r²SCAN predicts that NaLaHf2O6 (Fm-3m) (at 12 GPa) has a modulus of rigidity (Hill average) of 111.0 GPa, a Young's modulus (Voigt–Reuss–Hill average) of 287.1 GPa, an elastic modulus C11 of 482.5 GPa, an elastic modulus C12 of 104.9 GPa and an elastic modulus C44 of 76.65 GPa. PET-OMat-S+D3(BJ) (machine-learned potential) predicts that rock-salt calcium selenide (-0.75% uniaxial strain along [110]) has a strain-induced change in total energy of 0.361 meV per atom and a uniaxial stress (+ tensile, − compressive) of -0.608 GPa. r²SCAN gives ordered In0.75Ga0.25As (R3m, #160) (+1.6% biaxial strain in the (0001) plane, other dimensions held) (remark: without LO-TO splitting) a top zone-centre optical mode of 245 cm^-1. GGA-PBE gives rhombohedral lanthanum gallate (+2.4% biaxial strain in the (0001) plane, other dimensions held) (remark: without LO-TO splitting) a top zone-centre optical mode of 597 cm^-1. RPBE gives L21 MnRh2Ge a net magnetic moment μ of 1.18 μ_B/atom. Measurements on it find a saturation moment per atom of 1.16 μB (L2_1 Heusler). GGA-PBEsol gives Zr3Ni3Sb4 (I-43d) (at 5 GPa) (remark: without LO-TO splitting) a top zone-centre optical mode of 297 cm^-1. r²SCAN predicts that Ga2Al3As5 (R3m) has a hole eff. mass (directional harmonic avg.) of 0.198 mₑ. SCAN gives ordered Hf0.2Zr0.8N (I4/m, #87) a DOS within ~0.2 eV of EF of 0.336 states/eV per atom. RPBE gives HfSi3C4 (P3m1, #156) a calculated Eg^dir of 1.341 eV. MACE-MPA-0 (machine-learned potential) predicts that OsTeSe (Pmn2_1, #31) has an atomic volume of 21.1 Å³/atom. PET-OMat-S+D3(BJ) (machine-learned potential) gives BiSbTe3 (R3m, #160) (+1.5% uniaxial strain along [1-100]) a strain-induced change in total energy of 0.859 meV per atom and a uniaxial stress (+ tensile, − compressive) of 0.556 GPa. GGA-PBEsol predicts that In4SiO8 (C2/m) (at 3 GPa) has an atomic volume of 12.4 Å³/atom. GGA-PBEsol gives Ba2CuO2Br (R-3m, #166) a mass density of 4.829 g/cm3, an avg. NN distance rNN of 2.324 angstrom, a length of lattice vector a of 4.296 angstrom, a lattice parameter c of 29.05 angstrom and a Ba-site bond length averaged over the 3 nearest neighbours of 2.574 angstrom. In experiments on it, a = 4.281, c = 29.417 Å. GGA-PBEsol gives phoenicochroite (CrPb2O5) (+1.6% uniaxial strain along [100], other dimensions held) (remark: without LO-TO splitting) a top zone-centre optical mode of 887 cm^-1. GGA-PBE gives ordered Sn0.5Si0.5C (P3m1, #156) (P3m1 order with 25% unlike pairs) a calculated energy gap of 1.05 eV. GGA-PBEsol predicts that a 2D slab of HfGe3Se6S2 has a work function Φ of 5.84 eV.